Calculated properties

Q: What does revTPSS give for cotunnite-type CaH2?
A: The computed band gap is 3.5 eV.

Task: estimate the MACE-MPA-0 (machine-learned potential) result for Na6Te5O in P31m (remark: without LO-TO splitting).
Answer: ω_max(Γ) 487 cm^-1

Task: estimate the SevenNet-0 (machine-learned potential) result for BaTiTe2H2 in Pmm2 (+1.5% biaxial strain in the (100) plane).
Answer: strain energy per atom 2.793 meV/atom and average in-plane stress (tensile positive) 1.420 GPa

Q: What does r2SCAN give for LuAu2In in Fm-3m, cubic (+1.5% biaxial strain in the (001) plane)?
A: The DOS within ~0.2 eV of E_F is 0.381 states/eV per atom, the mean Fermi speed is 9.277 10⁵ m/s, the strain energy per atom is 1.345 meV/atom and the average in-plane stress (tensile positive) is 0.926 GPa.

Task: estimate the HSE06 result for Ge6Sn2Se7Te in Pm, monoclinic (remark: doubtful: the gap is so narrow that the bands may be crossed or inverted).
Answer: computed band gap 0.1 eV

Q: What does r2SCAN give for Al4PAs2Sb in P3m1, trigonal (on the lattice of Ga4PAs2Sb)?
A: The bulk modulus is 75 GPa.

Task: estimate the HSE06@PBE result for SiO2 in Imma, orthorhombic (+1.6% biaxial strain in the (100) plane, other dimensions held).
Answer: computed band gap 7.1 eV
When unstrained SiO2 (amorphous, fused silica) is measured, the band gap is 9.0 eV (298 K).

Task: estimate the CHGNet 0.3.0 (machine-learned potential) result for NbHfCN in R3m, rhombohedral.
Answer: V/N 12 Å^3/atom